Calculated properties

| formula | space group | system | theory | remark | result |
|---|---|---|---|---|---|
| antiparallel heterobilayer of PtS2 on HfS2 undergoing interlayer sliding from AbC AcB to AbC BaC | - | sites lettered from the bottom, anions in capitals, strained to a common lattice | DFT (LDA) | not checked against measurements; the LDA lacks long-range dispersion | interlayer binding energy (in AbC AcB stacking) 12.23 meV/Å² |
| β-gallium sesquioxide | C2/m, monoclinic | H-Ge pair (H_i–Ge_Ga), in its lowest form at each charge | DD-r2SCAN | the pair may not be bound; not checked against measurements | relaxation volume ΔV_rel of the +2 charge state, Fermi energy at the valence band edge 1.9 Å3; ΔV_rel (q = +2, EF = EC) 16.2 Å3; strain derivative of the defect formation energy, dE_f/dε, for biaxial tension in the (001) plane, q = +2, EF at the VBM -33 meV/%; slope of defect formation energy vs. tensile strain, uniaxial stress along [100], charge +2, Fermi level at the valence band edge -19 meV/% |
| PO* on Ru(10-15) | - | - | rev-vdW-DF2 | this method missed its lab check | ΔEf (vs. H2O(g), PH3(g), H2(g)) -2.79 eV |
| antipolar Pbca-HfO2 with 1.56% O-site vacancies that are not charge-compensated | - | clamped to the polar phase's (111) plane at +2% biaxial strain, in its own lowest orientation, Hf32O63 cell | DFT-PBEsol | not checked against measurements | smallest of the three pseudocubic lattice parameters 5.045 Å; intermediate pseudocubic lattice constant 5.073 Å; max(apc, bpc, cpc) 5.262 Å |
| diamond cubic elemental silicon | - | Ga-Ga pair (Ga_Si–Ga_Si), in its lowest form at each charge | DFT-HSE06 | the pair may not be bound | formation enthalpy change ΔHf of the defect (q = -2, EF = E_VBM) at -1.5% hydrostatic volumetric strain 60 meV; formation enthalpy change ΔHf of the defect (q = -2, EF = E_VBM) at +1.5% hydrostatic volumetric strain -62 meV; strain-induced change in formation energy of the defect in charge state -2 with the Fermi level at the valence band maximum, most favourable orientation, (001) biaxial strain of -2% -99 meV; strain-induced change in formation energy of the defect in charge state -2 with the Fermi level at the valence band maximum, most favourable orientation, (001) biaxial strain of +2% -448 meV; E_form(ε = -1%) − E_form(ε = 0), uniaxial σ ∥ [110], q = -2, EF = EV, lowest-energy orientation -126 meV; E_form(ε = +1%) − E_form(ε = 0), uniaxial σ ∥ [110], q = -2, EF = EV, lowest-energy orientation -105 meV |
| formation of [In(H2PO4)(H2O)5]²⁺ from [In(H2O)6]³⁺ and H2PO4⁻ in aqueous solution with release of H2O | - | ligand, in any protonation state: phosphate | ωB97M-V/C-PCM//B3LYP-D4 with no outer waters | the same calculation in ωB97M-V/SMD missed its lab check | log10 of the complex formation constant at 25 °C 17.0 |
| zinc-blende AlP | F-43m | interstitial Mg, with the pure elements as reservoirs | rev-vdW-DF2 with HSE06 band edges | a lower state may be missing; not checked against measurements | formation energy ΔEf with the Fermi level at the center of the bandgap 1.14 eV; preferred defect charge q with the electron chemical potential at mid-gap 2 e |
| amorphous indium gallium zinc oxide with an atomic ratio of In:Ga:Zn = 2:1:2 | - | Zn atom (bonded to 4 O; 2.59 Å from the defect) at interstitial H (charge -1; as a hydroxyl; nearest metals Zn at 2.6 Å, In at 2.7 Å, In at 2.7 Å, Zn at 2.9 Å and In at 2.9 Å) | LAK on r2SCAN geometries | such values missed their lab check; a learned potential made the glass; it may ionize in a larger cell; metals trap two of the electrons, and in HSE06 such forms are almost never as stable as charge +1 | ⁶⁷Zn NQCC (C_Q) 31.9 MHz |
| polar orthorhombic (Pca21) Hf0.5Zr0.5O2 with Ti on 6.25% of the cation sites | - | (001) film at +1% biaxial strain, one quasi-random Hf15Zr15Ti2O64 cell | DFT-PBEsol | not checked against measurements | unit-cell parameter a 5.286 Å; b lattice parameter 5.064 Å; c lattice parameter 5.016 Å |
| F-doped amorphous In-Ga-O (one F_O, In:Ga = 1:1) | - | charge -1, as a fluoride ion, with two electrons trapped near it, with F bonded to Ga at 1.90 Å, Ga at 1.96 Å, Ga at 2.35 Å | DFT-r2SCAN | a learned potential made the glass; in a larger cell the conduction band may take its electrons | wavenumber of the highest harmonic normal mode of the defect in a frozen host 486 1/cm; Bader charge q_Bader of that F -0.82 e |
| an O vacancy near the interface of Al2O3 on Al0.25Ga0.75N(0001) | - | 2.9 Å into the amorphous Al2O3 from interface 2, the N face, (000-1), of Al0.25Ga0.75N against Al2O3, at a site bonded to 3 Al | DFT-HSE06 | one site in one model; a metastable level; includes a wider rearrangement of the stack; a lower structure may be missing; this method missed its lab check | Fermi level position above the Al0.25Ga0.75N VBM where the stable charge state changes between +2 and +1 2.34 eV; conduction band minimum of Al0.25Ga0.75N minus the (+2/+1) charge transition level 1.37 eV; defect level (+2/+1) above EV of a-Al2O3 3.14 eV; trap level (+2/+1) below EC of a-Al2O3 2.30 eV |
| Co(Me-amd)2 adsorbed on Co(0001) | - | Me-amd: N,N'-dimethylacetamidinate | optB88-vdW//rev-vdW-DF2 | the same calculation in rev-vdW-DF2 missed its lab check on binding energies | harmonic ΔG_ads at 200 °C, 10 Pa -1.37 eV; harmonic ΔG_ads at 300 °C, 10 Pa -0.94 eV; harmonic ΔG_ads at 400 °C, 10 Pa -0.52 eV |
| amorphous WO3 with an OH density of 4.1 nm⁻², as a model of native W oxide | - | inhibitor layer of acetic acid (bound by AcOH + OH* → C2H3O2* + H2O), 1.46 nm² cell | rev-vdW-DF2//r2SCAN+rVV10 | r2SCAN+rVV10 missed its lab check on layers' densities and losses; another form might fill its gaps; one patch of a glass that a learned potential made | ΔE_rxn per added molecule, 2.7 → 3.4 nm⁻² 0.35 eV; ΔE_rxn per added molecule, 3.4 → 4.1 nm⁻² 0.55 eV |
| Al at the Σ11 (113)[1-10] symmetric tilt grain boundary in fcc Ir | - | substituting for Ir, 1.17 solute atoms per nm² | r2SCAN + Landauer transport | this method missed its lab check on pure metals' clean boundaries; may not be converged | change in specific resistance relative to the clean grain boundary 0.074 fΩ m²; specific resistance 0.358 fΩ m²; mean reflection coefficient for electrons 42.2 %; Landauer conductance per unit cross-sectional area 1.178 ×10¹⁵ S/m² |
| gas-phase dissociative ionization e⁻ + YCl2(OMe) → YCl(OMe)⁺ + Cl + 2 e⁻ | - | - | ωB97M-V//ωB97X-D3(BJ) | not checked against measurements | thermochemical onset at 0 K 11.30 eV |
| gaseous TiMeF3 | - | name: trifluoro(methyl)titanium | CCSD(T)//ωB97X-D3(BJ) | not checked against measurements | vertical IP 11.25 eV; adiabatic ionization energy (AIE) 10.33 eV; vertical electron affinity (VEA) 0.48 eV; adiabatic electron affinity Eea 1.28 eV; anion vertical detachment energy 2.00 eV |